Simulation summary

When the V(Ir)^{0} defect in Zr-Mn-Ir compound Zr2MnIr3 [#166] (Ir-rich) is calculated with r²SCAN, the formation enthalpy is 2.86 eV.
When a neutral Cu vacancy in Cu2MgSnS4 [I-42m] (Cu-rich) is calculated with r²SCAN, the formation enthalpy is 0.76 eV.
We ran r²SCAN on a neutral N vacancy in KHf2N3 [Cmcm] (N-rich) and found that its formation enthalpy is 3.17 eV.
We ran r²SCAN on the V(Zn)^{0} defect in rubidium zinc phosphide RbZn4P3 [#123] (Zn-rich) and found that its formation enthalpy is 1.37 eV.
When the V(La)^{0} defect in lanthanum nickel antimonide LaNiSb2 [#129] (La-rich) is calculated with r²SCAN+rVV10, the formation enthalpy is 4.53 eV.
When the V(Mn)^{0} defect in calcium manganese fluoride CaMnF6 [#148] (Mn-rich) is calculated with r²SCAN+U, the formation enthalpy is 14.88 eV.
We ran r²SCAN+rVV10 on a neutral Se vacancy in LaBiSe [P4/nmm] (Se-rich) and found that its formation enthalpy is 4.10 eV.
We ran r²SCAN on a neutral O vacancy in W3O8 [Cmmm] (O-rich) and found that its formation enthalpy is 4.57 eV.
We ran r²SCAN on the V(C)^{0} defect in hafnium aluminum carbide Hf3Al3C5 [#194] (C-rich) and found that its formation enthalpy is 2.52 eV.
When the V(Ga)^{0} defect in GaGeSb [#164] (Ga-rich) is calculated with r²SCAN+rVV10, the formation enthalpy is 1.96 eV.
We ran r²SCAN on the V(Co)^{0} defect in iron cobalt germanide Fe2Co3Ge [#164] (Co-rich) and found that its formation enthalpy is 1.09 eV.
When a neutral Bi vacancy in Bi8Te3 [R-3m] (Bi-rich) is calculated with r²SCAN+rVV10, the formation enthalpy is 0.39 eV.
When a neutral Mg vacancy in AgMg2AlSe4 [Pmn21] (Mg-rich) is calculated with r²SCAN+rVV10, the formation enthalpy is 5.18 eV.
When the V(Sb)^{0} defect in RbSbSe2 [#15] (Sb-rich) is calculated with r²SCAN+rVV10, the formation enthalpy is 2.11 eV.
When the V(Ge)^{0} defect in ScGeTe3 [#162] (Ge-rich) is calculated with r²SCAN+rVV10, the formation enthalpy is 1.67 eV.
When the V(Rh)^{0} defect in scandium rhodium silicide ScRhSi [#62] (Rh-rich) is calculated with r²SCAN, the formation enthalpy is 3.43 eV.
When the V(Mn)^{0} defect in Mn-Pd compound MnPd3 [#123] (Mn-rich) is calculated with r²SCAN, the formation enthalpy is 2.52 eV.
We ran r²SCAN on the V(Mg)^{0} defect in olivine-type MgCaGeO4 (Mg-rich) and found that its formation enthalpy is 9.85 eV.
We ran GGA-PBEsol on a neutral Al vacancy in Pd2MnAl [I4/mmm] (Al-rich) and found that its formation enthalpy is 2.74 eV.
We ran r²SCAN on a neutral Ir vacancy in IrS4 [P21/c] (Ir-rich) and found that its formation enthalpy is 2.78 eV.
When the V(Cu)^{0} defect in yttrium copper sulfide YCu3S3 [#148] (Cu-rich) is calculated with r²SCAN, the formation enthalpy is 0.13 eV.
We ran r²SCAN on the V(Pd)^{0} defect in zirconium palladium silicide ZrPdSi [#62] (Pd-rich) and found that its formation enthalpy is 2.81 eV.
We ran r²SCAN on a neutral Al vacancy in SrAl2O4 [P21] (Al-rich) and found that its formation enthalpy is 12.44 eV.
When a neutral N vacancy in Ba3MoN4 [Pbca] (N-rich) is calculated with r²SCAN, the formation enthalpy is 2.90 eV.